1. tetragonal TaMn₆RuAs₂ in P4mm, #99: DFT-r2SCAN formation energy -0.24 eV/atom
2. orthorhombic CsCuHfSe₃ in Cmcm, #63: the study of doping limits (r2SCAN, against HSE06's band edges) n-type doping limit below the conduction-band bottom 0.33 eV
3. tetragonal KBaNiUO₆ in P4/nmm, #129: DFT-HSE06 theoretical least direct gap 1.99 eV
4. CaMgAlPN4 in I-4, (100) surface: DFT-r2SCAN surface energy 2.33 J/m2
5. cubic In₂SiF₆ in Fm3̄m, #225: r2SCAN+rVV10 density 4.25 g/cm³, energy above competing phases 26 meV/atom, cohesive energy 4.44 eV/atom
6. tetragonal B₉C₃N₈ in P4̄m2, #115: DFT-r2SCAN magnetic moment 0.00 μB/atom
7. cubic ordered AlSb₀.₇₅As₀.₂₅ in P4̄3m, #215: DFT-HSE06 theoretical band gap 1.42 eV
8. CaFeO2 in R-3m: DFT-r2SCAN bulk modulus 149 GPa
9. monoclinic BiSb₄Te₂ in C2/m, #12: r2SCAN+D4 shear modulus 16 GPa, Young's modulus 43 GPa
10. hexagonal In₃W₄N₆ in P6̄m2, #187: r2SCAN+rVV10 volume 12.7 Å³/atom
11. tetragonal ZrGa₃ in I4/mmm, #139, (101) slab: DFT-r2SCAN work function 4.47 eV
12. cubic CuV₄S₈ in F4̄3m, #216, spin-restricted: DFT-r2SCAN formation energy -0.94 eV/atom
13. orthorhombic Zr₅TaNi₆ in Amm2, #38: DFT-r2SCAN shear modulus 38 GPa, Young's modulus 107 GPa
14. cubic VIrGe in F4̄3m, #216: DFT-r2SCAN density 10.77 g/cm³, cohesive energy 5.79 eV/atom
15. B1 SrS: HSE06 with spin-orbit coupling band gap with spin-orbit coupling in HSE06 3.40 eV, split-off energy of the valence edge in HSE06 0.119 eV, spin splitting at the valence edge in HSE06 0.000 meV, linear coefficient of the valence edge's spin splitting in HSE06 0.00 eV Å, share of Rashba's pattern in the valence edge's spins in HSE06 0.00 %, spin splitting at the conduction edge in HSE06 0.000 meV [observed: band gap 4.3 eV (face-centred cubic)]
16. tetragonal Ba₃SnS₅ in I4/mcm, #140, (114) slab: DFT-r2SCAN surface energy 0.48 J/m2